Simulation summary

With PBE+D3(BJ), we obtain for an ultrathin sheet of monoclinic SSb4Se2Te3 [Cm] (N = 2 layers) a cleavage energy of 0.45 J m⁻².

With WC, we obtain for rhombohedral Al2AsSb(11-20) [R3m] (8.4-Å-thick slab) a calculated Eg^dir of 1.278 eV.

With PBE, we obtain for P substituting for As (next to 1 Ga and 3 In) in CuPt-ordered InGaAs2 [R3m] (1 in 14) (remark: doubtful: it includes the strain energy of another functional's geometry) a substitutional energy of -0.11 eV.

Calculations on hexagonal AlTa(11-20) [P-6m2] (5.9-Å-thick slab) with PBE yield a density of electronic states g(E) within roughly 0.2 eV on either side of the Fermi level of 0.734 states/eV per atom.